{"formula": "ordered In0.25Ga0.75As0.5P0.5", "sg": "No. 6", "case": "(2,2) superlattice", "xc": "DFT-PBEsol", "mean As–neighbor distance (4 nearest neighbors) [angstrom]": 2.473, "mean P–neighbor distance (4 nearest neighbors) [angstrom]": 2.429}
{"formula": "ordered GaSb0.5As0.5", "sg": "No. 25", "case": "(3,3) superlattice", "xc": "DFT-PBE", "mean As–neighbor distance (4 nearest neighbors) [angstrom]": 2.534}
{"formula": "ordered W0.5Mo0.5PAs", "sg": "No. 8", "xc": "DFT-r2SCAN", "mean As–neighbor distance (4 nearest neighbors) [angstrom]": 2.519}